DFT results

the reaction Al(CH3CH(CH2)CH3)2* → Al(CH3CH(CH2)CH3)* + CH3CH(CH2)CH3* on Al-terminated Al3Ta(110) was studied in harmonic transition-state theory on optB88-vdW//rev-vdW-DF2 (remark: the same calculation in rev-vdW-DF2 missed its lab check on barriers; only an estimate, as no saddle converged), where its log10 of the forward rate constant in s⁻¹ (200 °C) equals 9.9, its log10 of the forward rate constant in s⁻¹ (300 °C) equals 10.4, its log10 of the forward rate constant in s⁻¹ (400 °C) equals 10.7 and its log10 of the backward rate constant in s⁻¹ (300 °C, per site at unit coverages) equals 12.2. Within harmonic transition-state theory on r2SCAN+rVV10//rev-vdW-DF2, the elementary step Al(CH3CH(CH2)CH3)2* + RuCl2(CO)3* → Al(CH3CH(CH2)CH3)2Cl* + RuCl(CO)3* over RuAl(100) with Al termination (remark: the same calculation in rev-vdW-DF2 missed its lab check on barriers) is found to have a log10 of the forward rate constant in s⁻¹ (200 °C, per site at unit coverages) of 4.8, a log10 of the forward rate constant in s⁻¹ (300 °C, per site at unit coverages) of 6.2, a log10 of the forward rate constant in s⁻¹ (400 °C, per site at unit coverages) of 7.2 and a log10 of the backward rate constant in s⁻¹ (300 °C, per site at unit coverages) of -4.2.